Simulation summary

ordered Ga₀.₅In₀.₅CuO₂ (space group P2/m) was studied in GGA-PBE (remark: doubtful), where its hole mass (harmonic mean over directions) equals 1.217 m_e. Within LDA, palmierite-type Sr₃P₂O₈ is found to have a hole mass (harmonic mean over directions) of 1.824 m_e. Within GGA-PBE, Cd2Zn3S5 (space group R3m) (+3.6% biaxial strain in the (0001) plane, other dimensions held) is found to have a hole mass (harmonic mean over directions) of 0.351 m_e, an energy relative to the unstrained cell of 23.18 meV/atom and a mean in-plane stress, positive in tension of 4.208 GPa. Within TPSS, TaNbV2O10 (space group Pm) is found to have a hole mass (harmonic mean over directions) of 2.047 m_e.